Computed values

## rutile SnO2 in P42/mnm, Ga on Sn's site next to In on Sn's site, charge -1, spin 1/2, about Cs symmetry, nucleus: Sn with 6 O at 2.06 to 2.08 Å, 4.79 Å from the atom with the most spin, mean of 2 alike
r2SCAN on HSE06 geometries results
remark: the isotropic part lacks core polarization
a_iso(¹¹⁹Sn): 18.2 MHz
axial component b of the tin-119 hyperfine tensor (A∥ = A_iso + 2b): -0.68 MHz